Computed values

bulk tetragonal (P42/nmc) ZrO2; PBEsol on r2SCAN+rVV10 geometries (remark: not checked against measurements); energy above the bulk monoclinic (P21/c) polymorph 78.7 meV per cation
the gas-phase dissociative ionization e⁻ + CF3COMe → CH3C(O)CF2 + F⁺ + 2 e⁻, parent molecule: 1,1,1-trifluoroacetone; PBE0-D3(BJ)//ωB97X-D3(BJ); Eth (thermochemical, 0 K) 22.15 eV
the gas-phase dissociative ionization e⁻ + SiMe2(SH) → SiMe(SH) + CH3⁺ + 2 e⁻; B2GP-PLYP-D3(BJ)//ωB97X-D3(BJ) (remark: not checked against measurements); Eth (thermochemical, 0 K) 11.99 eV
one Cu atom on free-standing pristine monolayer 1H-WS2, where it lands; r2SCAN+rVV10 (remark: this method missed its lab check); out-of-plane distance from the center plane of the sheet 2.83 angstrom
ferroelectric orthorhombic HfO2, titanium dopant on a hafnium site (TiHf), minimum-energy configuration at every charge state; DD-r2SCAN (remark: the supercell may bias an open shell's anisotropy; not checked against measurements); minimum eigenvalue of the elastic dipole tensor P(q = -1), electron chemical potential at the VBM (positive for a defect that expands the host) -3.0 eV; intermediate principal component of the defect elastic dipole in charge state -1, Fermi energy at the valence-band maximum, positive for a defect that expands the host -1.7 eV; maximum eigenvalue of the elastic dipole tensor Pij for q = -1 and EF = E_VBM (positive = expansive) 0.5 eV
gas-phase reaction MoO2F2 + NH3 → MoO2F(NH2) + HF; ωB97M-V//PBE0-D3(BJ) (remark: not checked against measurements); reaction enthalpy change, ΔH_rxn (298 K) 42.0 kJ mol⁻¹; Gibbs free energy of reaction at 298 K and 1 bar 43 kJ mol⁻¹; Gibbs free energy of reaction at 500 K and 1 bar 43 kJ mol⁻¹; Gibbs free energy of reaction at 700 K and 1 bar 42 kJ mol⁻¹
Ir (Fm-3m), one carbon atom captured by a single vacancy, C with 5 neighboring Ir, incl. vacancy formation, μ_C from diamond; DFT-r2SCAN (remark: not checked against measurements); solution energy without ZPE correction 3.27 eV
gas-phase unimolecular decomposition of the WF2 cation to WF + F⁺; ωB97M-V//ωB97X-D3(BJ) (remark: not checked against measurements); dissociation energy D_0 15.28 eV
aqueous-phase displacement of H2O from the [RuF(H2O)5]²⁺ ion by F⁻ to form [RuF2(H2O)4]⁺; ωB97M-V/SMD//B3LYP-D4 with no outer waters (remark: this method missed its lab check; the method's mean absolute error on like measurements is 8.1 log units); log₁₀ K_bind (25 °C) 18.5; standard-state reaction Gibbs free energy (25 °C) -105.3 kJ mol⁻¹
NEt3 adsorbed on α-cristobalite SiO2(101) with 4.9 single silanols per nm², associative (non-dissociative) adsorption at 0.61 nm⁻²; HSE06-D3//r2SCAN+rVV10 (remark: the same calculation in r2SCAN+rVV10 missed its lab check); E_slab+ads − E_slab − E_ads,free -1.03 eV
the aqueous oxidation of the Ge-Si bond of GeH2(SiH3)-SiH3 (a cluster model of SiGe) by HO2⁻, 1 further explicit water, etchant at 1 mol/L, an alternative to the lowest path found, multistep oxidation; ωB97M-V/C-PCM//B3LYP-D4 (remark: this method missed its lab check; rough, as a constrained structure stands in for a saddle; with so few waters the separated reactants lie too high, so the etchant seems too reactive; ωB97M-V's barriers for Ge and SiGe are far above those from measured etch rates); ΔG‡ at 25 °C (maximum rise in G from the reactants or any prior minimum) 36.0 kJ mol⁻¹
interstitial hydrogen in amorphous indium gallium zinc oxide (In:Ga:Zn = 1:4:1), Ga–H–Zn bridge in charge state -1, Ga–H 1.59 Å, H–Zn 1.80 Å, min. H···O separation 2.50 Å; DFT-r2SCAN (remark: a learned potential made the glass; this method's wavenumbers just missed their lab check); maximum harmonic vibrational wavenumber of H 1931 cm⁻¹; q_Bader(H) -0.45 e
molybdenite (MoS2) (P63/mmc), germanium dopant on a sulfur site (GeS); r2SCAN+rVV10 with HSE06 band edges (remark: such peaks were too low in GaN); luminescence peak if a centre of charge -2 captures a hole radiatively 0.90 eV
the gas-phase dissociation V(O)H2⁺ (rearranged) → VH2 + O⁺; ωB97M-V//ωB97X-D3(BJ) (remark: not checked against measurements; unsure, as CCSD(T) disagrees); dissociation energy D_0 12.42 eV
2×1 Si(001) surface (clean except at the reaction site), band of the Si-H stretch of SiH bonded to three Si (one mode per cell) at the reacting site before the step Cl* + H* → HCl(g) (at the two atoms of one dimer (Si-Cl and Si-H)), cell area 2.4 nm²; DFT-PBEsol; avg. bond length (stretching bonds) 1.504 angstrom
bixbyite In2O3 (Ia-3), zinc dopant on an indium site (ZnIn), charge +1, spin 1, on the In site with 6 O at a mean 2.19 Å, about C2 symmetry, nucleus: Zn with 4 O at 1.97 to 2.11 Å, part of the defect, 2.6 Å from the atom with the most spin; DFT-HSE06 (remark: a lower, rearranged state exists; the isotropic part lacks core polarization); ⁶⁷Zn principal hyperfine coupling constant (smallest in magnitude) -19.7 MHz; middle ⁶⁷Zn A-tensor principal value (ordered by magnitude) -20.3 MHz; principal component of A(⁶⁷Zn) with the largest absolute value -22.0 MHz
MoC (P-6m2), copper dopant on a molybdenum site (CuMo); optB86b-vdW on r2SCAN geometries (remark: not checked against measurements); Cu impurity formation energy, referenced to bulk Cu and bulk Mo 4.10 eV
amorphous 5:1:3 indium-gallium-zinc oxide, O atom (bonded to 3 In and 1 Zn; 3.70 Å from the defect) at interstitial H (charge -1; as H on metal; nearest metals In at 2.0 Å, In at 2.0 Å, Zn at 2.4 Å, Zn at 2.8 Å and In at 3.6 Å); LAK on r2SCAN geometries (remark: such values missed their lab check; a learned potential made the glass; usually not the lowest form at this charge; the sign means little, as η is near 1); ¹⁷O quadrupolar coupling constant C_Q -2.09 MHz
gaseous Si(OH)4, name: tetrahydroxysilane; CCSD(T)//ωB97X-D3(BJ) (remark: not checked against measurements); vertical ionisation energy (VIE) 12.19 eV; first adiabatic ionization energy 11.19 eV
gas-phase fragmentation of precursor ion TaF3(OH)⁺ to product ion TaF3⁺ and neutral OH; ωB97M-V//ωB97X-D3(BJ) (remark: not checked against measurements); dissociation energy D_0 5.94 eV
underdense amorphous InGaZnO4 of density 5.53 g/cm³, O atom (of a hydroxyl; neighbours Zn at 1.96 Å (which has 4 O), Zn at 2.10 Å (4 O), Zn at 2.20 Å (5 O); H at 0.966 Å; 0.97 Å from the defect) at interstitial H (charge -1; as a hydroxyl; nearest metals Zn at 2.5 Å, Zn at 2.5 Å, Zn at 2.7 Å, Zn at 3.2 Å and Zn at 3.6 Å); LAK on r2SCAN geometries (remark: such values missed their lab check; a learned potential made the glass; it may ionize in a larger cell; metals trap two of the electrons, and in HSE06 such forms are almost never as stable as charge +1; includes a lasting rearrangement of the glass); ¹⁷O quadrupolar coupling constant C_Q -6.99 MHz; η (EFG) 0.09
F* on Mo(110) with 23.2 pre-adsorbed B* per nm², surface cell area 1.12 nm²; r2SCAN+rVV10//rev-vdW-DF2 (remark: the same calculation in rev-vdW-DF2 missed its lab check on clean surfaces); chemisorption or physisorption energy (negative if bound) -4.93 eV; adsorption energy relative to that on the clean surface (positive = destabilized) 0.22 eV
amorphous Al2O3 with 7.2 OH/nm², reaction HexSH → C6H13S* + H* (by S-H scission; HexSH = hexanethiol), 1.11 nm² supercell; r2SCAN+rVV10 (remark: this method missed its lab check on barriers; crowded by its periodic images; one patch of a glass that a learned potential made; the slab has a lower form); surface reaction barrier starting from the adsorbed state 0.79 eV
anatase TiO2 (I41/amd), vacancy of O next to a vacancy of Ti, charge -1, spin 1/2, about Cs symmetry, nucleus: O with 3 Ti at 1.93 to 2.00 Å, 2.66 Å from the atom with the most spin, mean of 2 alike; r2SCAN on HSE06 geometries (remark: this charge is never the stable one; in a test radical the isotropic part was over 25% off the all-electron value); a_iso(¹⁷O) -13.4 MHz; axial component of the ¹⁷O hyperfine tensor, (A∥ − A_iso)/2 -8.81 MHz